DFT results

Formula  Symmetry  System  Theory  Remark  Result
CaRh2Si2  I4/mmm  (001) surface  r²SCAN  -  surface formation energy 1.30 J m-2
K₄Li₂BiSb  #51  -  HSE06+D3  -  ΔEf -0.55 eV/atom
Rb2CdF4  I4/mmm  -  r²SCAN  -  m*_DOS,e 0.52 m₀; electron effective mass in the lightest direction 0.51 m₀; largest principal value of the conduction-band effective mass tensor 0.57 m₀; interband spacing to the next-higher band at the electron band edge 3.31 eV; density of states effective mass of holes mdh 3.65 m₀; effective hole mass mh* along the direction of smallest mass 1.09 m₀
TmPtP (10-11) surface  #187  -  r²SCAN  -  surface formation energy 1.24 J m-2
S-doped Al₄₄Ga₄N₄₈  -  -  HSE (32% exact exchange)  -  formation energy relative to the unstrained binary compounds 3 meV per cation
NaBa₃SbO₆  #167  -  r2SCAN+U, scaled to measurement  -  E(²E) of Mn⁴⁺ from r2SCAN+U 1.87 eV
NiAuSn₂ (10-10) surface  #164  -  learned potential, on a structure that it relaxed and DFT didn't  -  E_ads(C) (MLIP relaxation and energy) 3.60 eV; CH₃ adsorption energy from relaxation with a machine-learned potential 0.55 eV; carbon adsorption energy minus CH₃ adsorption energy, relaxed and evaluated with a machine-learning interatomic potential 3.05 eV
Zn₂CO₄  #62  -  G0W0 from r2SCAN, before the exciton  -  calculated G₀W₀ quasiparticle gap (excitonic effects neglected) 5.76 eV
CeMgSn  Pnma  -  r²SCAN  -  calculated electronic band gap 0.00 eV
NaVN₂  #64  -  r²SCAN  -  net magnetization 0.00 μ_B/atom
Li₄Mg₃O₅  #166  -  BEEF-vdW  -  net magnetization 0.00 μ_B/atom
K₂NiP  #63  -  r²SCAN  -  ΔEf -0.34 eV/atom
Li₃TcO₅  #12  -  r2SCAN+rVV10  -  net magnetization 0.00 μ_B/atom
La₃AsS₃  #5  -  a search for surface states (r2SCAN+rVV10)  -  calculated band gap at the surface 0.97 eV
AcIr₂B₂  #139  -  PBE  -  volume per atom 16.6 A^3/atom
NaThPb4  P4/mmm  (001) surface, another cut  r2SCAN+rVV10  -  surface formation energy 0.62 J m-2
In knocked out of GaP at −2% strain  -  -  VASP (LDA)  -  threshold displacement energy 14.1 eV; formation energy E_f of the Frenkel pair 5.90 eV; recombination barrier 0.485 eV; relaxation volume Ω_rel of the pair -7.04 Å³
Ba₂Mo₃ReP₄  #132  -  PBE  -  ΔEf -0.63 eV/atom
Cd₃TeO₆  #14  -  HSE06  -  calculated electronic band gap 2.38 eV
InSBr  #11  -  HSE06  -  calculated minimum direct band gap 2.72 eV
NiIrGaGe  #146  -  r²SCAN  -  ΔEf -0.33 eV/atom
GaAlS₃ (0001) surface  #164  -  r2SCAN+rVV10  -  semilocal IP 7.61 eV; semilocal EA 5.41 eV
HfO2: monoclinic HfO2 with 3 H added, in charge state +1, structure c3aab3  -  -  Ours   (PBEsol)  -  energy relative to the starting structure 0.10 eV
ErPtIn  P-62m  (11-21) surface  RPBE  -  H adsorption energy (RPBE) -0.34 eV; adsorption energy of CH₃ calculated with the RPBE functional 0.71 eV; E_ads(H) − E_ads(CH₃) (RPBE) -1.06 eV
Ba₃Y₂O₅Se  #123  -  HSE06  -  calculated minimum direct band gap 3.71 eV
Y₂O₃ containing an isolated titanium atom at chemical potential Δμ(O) = −2 eV  -  -  Ours   (r2SCAN, Freysoldt)  -  lattice relaxation energy for the first electron 0.960 eV; optical trap depth of the first electron 2.27 eV; Eb 0.000 eV
9R-BaSiO₃  -  -  r²SCAN  -  clamped-ion permittivity ε∞ computed with the r2SCAN functional 3.66
CoRhO3  R-3  -  r²SCAN  -  net magnetization 0.00 μ_B/atom
Ag₁₁Sb  #164  -  r²SCAN  with spin-orbit coupling  formation energy with respect to competing phases 31 meV atom⁻¹
Ti(SO₃)(SO₄)  #147  -  r²SCAN  -  volume per atom 13.3 A^3/atom
ZnSn(BO₃)₂  #148  -  r²SCAN  -  volume per atom 9.6 A^3/atom
magnesium-doped Cu₂O with a dopant concentration of 10^20.63 cm⁻³, annealed at 775 °C after growth at 1100 °C, an anion share of 0.53 and a hydrogen partial pressure of 10^−2 bar  -  -  Ours   (r2SCAN)  hydrogen from H2 or its compound with the anion, whichever gives it the lower chemical potential  acceptor level measured from the valence-band edge 0.145 eV